Computed values

## an As vacancy near the interface of HfO2 on In-terminated InAs(001), 1.9 Å into the InAs from interface 1, the upper cation-terminated (001) face of InAs against HfO2, at a site bonded to 4 In
TASK results
remark: one site in one model; one charge is only metastable; includes a wider rearrangement of the stack; not converged with the cell's size; the same calculation in HSE06 missed its lab check
+1/-1 CTL relative to the InAs VBM: 0.59 eV
-1/-2 CTL relative to the InAs VBM: 1.05 eV
-1/-3 CTL relative to the InAs VBM: 0.97 eV
-2/-3 CTL relative to the InAs VBM: 0.89 eV
-3/-4 CTL relative to the InAs VBM: 2.04 eV

## V_O defect in the vicinity of the interface between Al₂O₃ and the In-terminated (001) surface of InAs, 4.5 Å into the amorphous Al2O3 from interface 2, the lower cation-terminated (001) face of InAs against Al2O3, at a site bonded to 3 Al
HISS results
remark: one site in one model; one charge is only metastable; includes a wider rearrangement of the stack; a nearby site is lower; a lower state of another sort isn't counted; a lower structure may be missing; the same calculation in HSE06 missed its lab check
+2/+1 CTL relative to the InAs VBM: 3.19 eV
+2/0 CTL relative to the InAs VBM: 1.89 eV